indium gallium zinc oxide (space group R3m), Ir substituting for Zn by HSE06 → zero phonon line (electron capture at charge +3) 1.67 eV, relaxation energy (electron capture at charge +3) 1.21 eV, mean phonon energy (electron capture at charge +3) 74 meV, lower bound on the Huang Rhys factor (electron capture at charge +3) 16.4, classical barrier to nonradiative capture (electron capture at charge +3) 0.04 eV
rock-salt magnesia, N substituting for O, charge +1, spin 1, about D3d symmetry, nucleus: Mg with 5 O at 2.01 to 2.10 Å and 1 N at 2.22 Å, 2.22 Å from the atom with the most spin, mean of 6 alike by PBEsol on HSE06 geometries (remark: the isotropic part lacks core polarization) → isotropic ²⁵Mg hyperfine coupling a 1.48 MHz, axial ²⁵Mg hyperfine coupling b (A∥ = a + 2b) -0.47 MHz
4H polytype of SiC (P6₃mc) with arsenic substituted for 2.08% of its silicon atoms (1.0×10²¹ dopants per cm³), dopants: neutral and periodic, site: quasi-cubic, neighbors: 4 C, lattice: undoped r2SCAN, site symmetry: 3m, SOC: off by LAK on r2SCAN geometries (remark: not checked against measurements; another form is close in energy, and other methods may prefer it) → number of free electrons per dopant 1
amorphous Al2O3 with 7.2 OH per nm², benzaldehyde adsorbed, 1.11 nm² cell by transition-state theory on ωB97M-V//r2SCAN+rVV10 (remark: not checked against measurements; one patch of a glass that a learned potential made; the slab has a lower form) → Arrhenius activation energy of molecular desorption (250 °C) 1.11 eV, log10 of the rate constant of molecular desorption in s⁻¹ (150 °C) 4.6, log10 of the rate constant of molecular desorption in s⁻¹ (250 °C) 7.2, log10 of the rate constant of molecular desorption in s⁻¹ (350 °C) 8.9, log10 of the rate constant of molecular desorption in s⁻¹ (450 °C) 10.1
O* on Rh(111) with 7.6 pre-adsorbed O* per nm², 1.57 nm² of surface per periodic cell by optB88-vdW//rev-vdW-DF2 (remark: the same calculation in rev-vdW-DF2 missed its lab check on clean surfaces; the search may have missed a lower arrangement of the layer; the clean surface's cell may differ in width) → change in adsorption energy from the clean surface (positive if weaker) 0.86 eV
an interstitial H2 molecule in amorphous Ga-Zn oxide (Ga:Zn = 1:1) by HISS (remark: a learned potential made the glass; not checked against measurements) → standard deviation over sites beside voids of the lowest single-hop barrier (charge 0, from H2 to one H on metal and a hydroxyl) 0.43 eV, standard deviation over sites beside voids of the lowest single-hop barrier (charge 0, H2 moves to another place) 0.47 eV
reaction RuCp2* → Ru(cyclo[CCHCHCHCH])(Cp)* + H* on Al-terminated RuAl(100) precovered with 5.0 C2H5 per nm², 1.61 nm² of surface per periodic cell by harmonic transition-state theory on optB88-vdW//rev-vdW-DF2 (remark: the same calculation in rev-vdW-DF2 missed its lab check on clean surfaces' barriers; may be too fast, as any rise to the separated fragments isn't counted) → log10 of the forward rate constant in s⁻¹ (200 °C) -8.9, log10 of the forward rate constant in s⁻¹ (300 °C) -5.3, log10 of the forward rate constant in s⁻¹ (400 °C) -2.7, log10 of the reaction probability per collision from the gas (300 °C, if the layer doesn't block it) -16.3
AlN(0001), with NH2 on three in four of the top Al atoms and NH3 on the rest, O atom (bonded to C and Al; accepting 2 H bonds from N) of intact adsorbed AlMe2(OiPr), coverage 1.00 per nm² by PBEsol ΔSCF on r2SCAN+rVV10 geometries (remark: not checked against measurements; the slab has an unscreened polarization field) → core-level O 1s binding-energy shift (relative to O bonded to C and Al in gaseous AlMe2(OiPr)) -1.92 eV
an isolated pair of neutral Rb and Ba atoms, lowest electronic state found, spin-unrestricted by scalar-relativistic r2SCAN (remark: spin-contaminated, so the true ground state's may differ) → net number of unpaired spins (0.6 Å apart) 1, net number of unpaired spins (2.2 Å apart) 1, net number of unpaired spins (2.4 Å apart) 1, net number of unpaired spins (2.6 Å apart) 1, net number of unpaired spins (2.8 Å apart) 1, net number of unpaired spins (3 Å apart) 1
the gas-phase dissociation BiH3⁺ (rearranged) → BiH2⁺ + H by ωB97M-V//ωB97X-D3(BJ) (remark: not checked against measurements) → dissociation energy at 0 K 2.33 eV
surface decomposition of SiFN(CH3)2* to SiN(CH3)2* + F* on the Si termination of TaSi2(10-12) by optB88-vdW//rev-vdW-DF2 (remark: the same calculation in rev-vdW-DF2 missed its lab check) → activation barrier from the adsorbed reactant 0.95 eV
amorphous In-Ga-Zn oxide (In:Ga:Zn = 5:1:6), In atom (bonded to 6 O; to 5 O without the defect; 3.67 Å from the defect) at interstitial H (charge -1; as H on metal; nearest metals In at 1.9 Å, In at 2.0 Å, In at 2.2 Å, Zn at 2.9 Å and In at 3.5 Å) by HSE06 on r2SCAN geometries (remark: such values missed their lab check, which had only other elements; a learned potential made the glass; usually not the lowest form at this charge; includes a lasting rearrangement of the glass) → quadrupole coupling C_Q of ¹¹⁵In -138 MHz
Al(CH3)Cl2* → Al(CH3)Cl* + Cl* on Mo(111) by rev-vdW-DF2 (remark: this method missed its lab check) → activation barrier from the adsorbed reactant 0.27 eV, energy of the transition state relative to the gas-phase reactant -3.28 eV
adsorbed SiH3N(CH3)2 on W(110) by RPBE//rev-vdW-DF2 (remark: the same calculation in rev-vdW-DF2 missed its lab check) → adsorption energy (negative if bound) -2.05 eV, formation energy (against CH4(g), NH3(g), SiH4(g) and H2(g)) 0.08 eV
N at the coincidence interface of Ir(111) with N-terminated wurtzite AlN(000-1), solute coverage 1 atom per 0.77 nm², 4:3 coincidence cell, 30° rotation, AlN strained 1% and 1% by RPBE (remark: the same calculation in r2SCAN missed its lab check; an idealized interface, with no sites tried inside the AlN) → Rice-Wang change in the work of separation per solute atom (negative if embrittling) (solute on the Ir fracture surface) -2.71 eV
the reaction HCOOH* + Cl* → HCOO* + HCl* on Co(0001) by rev-vdW-DF2 (remark: this method missed its lab check; the top lies below the separated reactants or products) → activation barrier from the separately adsorbed reactants 0.97 eV
non-crystalline In-Zn oxide of metal composition In:Zn = 1:5, Zn atom (bonded to 4 O; 3.39 Å from the defect) at interstitial H (charge -1; as a hydroxyl; nearest metals In at 2.3 Å, Zn at 2.4 Å, Zn at 2.5 Å, Zn at 2.5 Å and Zn at 2.6 Å) by HSE06 on r2SCAN geometries (remark: such values missed their lab check; a learned potential made the glass; metals trap two of the electrons, and in HSE06 such forms are almost never as stable as charge +1; the sign means little, as η is near 1) → quadrupole coupling C_Q of ⁶⁷Zn -24.8 MHz
pristine TiN(100), reaction [C2HN3]H* + RuO4 → [C2HN3]ORuO2(OH)* at a full inhibitor layer of 1,2,4-triazole (bound by triazole → C2H2N3* + ½ H2; 5.6 per nm²), 1.78 nm² supercell, gas pressure 10 Pa by transition-state theory on r2SCAN+rVV10 (remark: not checked against measurements; with estimated vibrations) → log10 of the net rate per site in s⁻¹, ignoring competing reactions (150 °C) -12.0, log10 of the net rate per site in s⁻¹, ignoring competing reactions (250 °C) -9.7, log10 of the net rate per site in s⁻¹, ignoring competing reactions (350 °C) -8.1
oxygen vacancy (V_O) close to the interface between amorphous Al2O3 and amorphous InGa3Zn2O8, 1.3 Å into the amorphous Al2O3 from interface 2, total charge +1, reaction: H in the O vacancy → the vacancy + H on a nearby anion by HSE06 (remark: one path at one site in one model; not checked against measurements) → forward barrier 1.84 eV, reverse barrier 0.90 eV, reaction energy (final less initial state) 0.94 eV
scandium-doped wurtzite GaN (41.7% of cation sites), (0001)-oriented film at +1% biaxial strain, single Ga28Sc20N48 special quasirandom structure, monodomain by r2SCAN+rVV10 (remark: this method missed its lab check) → piezoelectric constant d33,f of a clamped film (along its normal) 13.92 pm/V
gas-phase reaction Si(NHiPr)(NMe2)3 → Si(NH2)(NMe2)3 + propene by PBE0-D3(BJ) (remark: not checked against measurements) → activation enthalpy at 298 K (one step) 288.3 kJ/mol, activation entropy at 298 K and 1 bar (one step) 1 J/(mol K)
CF2 adsorbed on bare NiSi(010), in the setting Pnma, whose b is the shortest axis, coverage 0.89 per nm², intact by r2SCAN+rVV10 (remark: not checked against measurements; the thin slab distorts; the surface is metastable, as it has a lower form; at best metastable, as a reacted form is lower in r2SCAN+rVV10; a bond of the surface opens) → adsorption energy (negative if bound) -2.78 eV
gallium(III) arsenide (space group F-43m), under uniaxial strain perpendicular to (110), in-plane lattice parameters fixed by r2SCAN (remark: not checked against measurements) → ideal strength in uniaxial strain (first peak of the true stress) 14.8 GPa, engineering tensile strain at the peak stress 24 %, ratio of the ideal strength to the longitudinal modulus 0.104
Sn substituting for Ga, with H added, near the a-HfO2/a-InGa3Zn2O8 interface, depth in a-InGa3Zn2O8 = 2.6 Å, relative to interface 1 by HISS (remark: one site in one model; includes a wider rearrangement of the stack; not checked against measurements) → passivation reaction energy (negative if exothermic) exchanging atoms with H2 molecules (Fermi level at mid-gap of amorphous InGa3Zn2O8) -2.87 eV
zinc-blende gallium(III) phosphide, vacancy–vacancy complex (v_Ga–v_P), charge state +2, S = 1, approximately Cs symmetry by DD-PBE0 on HSE06 geometries (remark: such values missed their lab check; not corrected for spin contamination; values under 150 MHz may be the supercell's) → zero-field splitting D (spin-spin part only) 767 MHz, size of the zero-field splitting E (spin-spin part only) 87 MHz
CH3N(CH3)CH2CH adsorbed on Si-terminated CoSi2(111) by rev-vdW-DF2 (remark: this method missed its lab check) → formation energy (against CH4(g), NH3(g) and H2(g)) 2.58 eV
methylated a-SiO2 (SiOCH model) with 2.8 Si-CH3 and 1.4 OH per nm², inhibitor layer of hexamethyldisilazane (bound by SiMe3(NHSiMe3) + H* → SiC3H9* + SiC3H11N), cell footprint 1.45 nm² by ωB97M-V//r2SCAN+rVV10 (remark: r2SCAN+rVV10 missed its lab check on layers' densities and losses; another form might fill its gaps; one patch of a glass that a learned potential made; the slab may have a lower form) → reaction energy per added molecule (from 0 to 0.7 per nm²) -0.84 eV, reaction energy per added molecule (from 0.7 to 1.4 per nm²) 0.33 eV
gas-phase reaction C6H5NH2 + Si(OH)(OSiH3)3 → H2O + Si(OSiH3)3(NHC6H5), second reactant: a molecular model of a lone silanol; surface modeled: silica by PW6B95-D3(BJ)//ωB97X-D3(BJ) (remark: not checked against measurements) → activation enthalpy at 298 K (from separated reactants, singlet path) 110.3 kJ/mol
TiN(100) (bare) versus OH-terminated a-HfO2 at 6.7 per nm², initial uptake of MoO2Cl2 after the inhibitor 3-hexyne (100 Pa; a full layer wherever it stays), precursor pressure of 10 Pa by transition-state theory on rev-vdW-DF2//r2SCAN+rVV10 (no better than guessing on published processes) (remark: this method missed its lab check on sticking probabilities; first steps on ideal surfaces, not a film's selectivity; one patch of a glass that a learned potential made; this approach missed its lab check on selectivity; uptake on TiN(100) is rough) → log10 of the uptake rate on TiN(100) over that on HfO2 (250 °C) 0.0, log10 of the uptake rate on TiN(100) over that on HfO2 (400 °C) 0.1, log10 of the uptake rate on TiN(100) over that on HfO2 (550 °C) 0.4
aqueous-phase reaction of H3PO4 with Si(OH)(OSiH3)(NHSiH3)2 to form Si(OH)(NHSiH3)2(OP(O)(OH)2) and SiH3(OH), 1 mol dm⁻³ in pure water, undissociated forms, no explicit solvent by LC-ωPBE-D3(BJ)/SMD//B3LYP-D4 (remark: checked against only a few measurements) → Gibbs energy of reaction at 25 °C 2.4 kJ/mol
Si(100)-2×1:H, with a single H on every dimer atom, dicarbonyl(cyclopentadienyl)(ethyl)ruthenium adsorbed, cell footprint 1.18 nm² by r2SCAN+rVV10 (remark: not checked against measurements) → molecular adsorption energy (negative if bound) -0.51 eV
InP (space group F-43m) doped with 6.1×10²⁰ cm⁻³ Si occupying 3.12% of the P sublattice, periodic doping, neutral charge state, lattice vectors held at pristine r2SCAN+rVV10 values, SOC off by LAK on r2SCAN geometries (remark: not checked against measurements) → dopant scattering potential for holes (rms matrix element times cell volume, between states 0.53 Å⁻¹ apart and 0.23 eV from the band edge) 110 eV Å³